Calculated properties

SnGeSi2O8 in P-1, #2 by DFT-LDA -> electron effective mass m* 0.33 m_0
Mg4Ir10CoNiB4 in P4/m, #83 by DFT (PBEsol) -> E_f -0.36 eV per atom